Task: estimate the rev-vdW-DF2 result for Al(CH3)Cl(ads) on Mo(111) (remark: some starts fell apart, so it may be short-lived).
Answer: nearest surface Mo distance from adsorbate Al 2.65 Å, nearest surface Mo distance from adsorbate C 2.29 Å, nearest surface Mo distance from adsorbate Cl 2.50 Å, Al-C bond length of the adsorbed species 2.18 Å, maximum C-H bond length within the adsorbate 1.12 Å and Al-Cl bond length of the adsorbed species 2.36 Å